compound; symmetry; system; functional; remark; substitution energy [eV]
GaAl2Sb3; P2; Zn replacing Ga, substituted fraction x = 1/4; r2SCAN; -; 0.58
Ni3Si; Pm-3m; Cd substituting for Ni, 1 in 24; r2SCAN; -; 2.17
Cs2K2ZnSb2; R-3m; Te replacing Sb, substituted fraction x = 1/8; r2SCAN; -; -0.07
SnSiGe2; P3m1; Bi substituting for Ge (site 2 of 8), 1 in 24; MS1; doubtful: it includes the strain energy of another functional's geometry; 1.14
HP2-SiS2; -; Te replacing Si (site 2 of 3), substituted fraction x = 1/12; HSE06; doubtful: it includes the strain energy of another functional's geometry; 3.25
SnPtSe4; C2/m; As replacing Se (next to 2 Pt and 1 Sn), substituted fraction x = 1/24; rVV10; -; 0.74
B2 RuAl; Pm-3m; V substituting for Ru, 1 in 16; BEEF-vdW; doubtful: it includes the strain energy of another functional's geometry; 0.66
Pb4S2SeTe; R-3m; Bi replacing Pb (next to 3 S and 3 Se), substituted fraction x = 1/16; rVV10; doubtful: it includes the strain energy of another functional's geometry; 0.98
CaZn2P2; P-3m1; Se replacing P, substituted fraction x = 1/12; optB88-vdW; doubtful: it includes the strain energy of another functional's geometry; 0.11
Nb3S5; P1; Ta substituting for Nb (site 3 of 6), 1 in 12; r²SCAN+SOC; doubtful: it includes the strain energy of another functional's geometry; 0.19
YRu6As4; P-6m2; Ge replacing As (9-fold site), substituted fraction x = 1/12; PET-MAD-S 1.6 (machine-learned potential); -; 0.27
Ca2Rh4InGa3; C222; La replacing Ca, substituted fraction x = 1/6; mBEEF; doubtful: it includes the strain energy of another functional's geometry; -0.72
InBi; P4/nmm; As replacing Bi, substituted fraction x = 1/16; HSE06; -; 0.09
Ga8PAs7; P2; Al substituting for Ga (site 3 of 4), 1 in 16; r²SCAN+D4; -; -0.33
Pb7S2Se3Te2; P-1; I replacing Se (site 1 of 2), substituted fraction x = 1/6; r2SCAN; -; 0.65
C15 NbCr2; Fd-3m; Ta substituting for Cr, 1 in 16; HSE06; doubtful: it includes the strain energy of another functional's geometry; -0.85
WVS4; P-3m1; Cr replacing vanadium, substituted fraction x = 1/6; r²SCAN+D3(BJ); -; 1.07
AlB2-type NbB2; P6/mmm; La replacing Nb, substituted fraction x = 1/8; r2SCAN; doubtful; 3.44
Y2VO5; C2/c; Nb replacing vanadium, substituted fraction x = 1/4; r2SCAN; -; 0.27
Hf2TaMoSi2; Pmc21; Zr replacing Ta, substituted fraction x = 1/4; r²SCAN+D3(BJ); -; 0.41
Ga2AlB2As5; Cm; Te replacing B (site 1 of 2), substituted fraction x = 1/12; r2SCAN; doubtful; 2.38
Cu2CdGeSe3Te; Cm; S substituting for Te, 1 in 4; r2SCAN; -; -0.58
Ta4Nb4AsP7; Cm; Mo replacing Ta (site 2 of 4), substituted fraction x = 1/8; PBEsol; -; 0.62
Ba6NiCu; P-31c; Co replacing Ni, substituted fraction x = 1/4; r²SCAN+rVV10; -; 1.16